Simulation summary

The vacancy-vacancy pair (v_W–v_Se) in 2H-WSe₂ (P6₃/mmc) (2H polytype, at the measured lattice, charge 0, atom: Se with 2 W at 2.49 to 2.50 Å and 1 Se at 3.14 Å, 2.6 Å from the defect) was studied in PBEsol ΔSCF on r²SCAN geometries (remark: such values missed their lab check, which had only other elements), where its core-level Se 3d binding-energy shift (relative to the perfect crystal) equals -0.90 eV.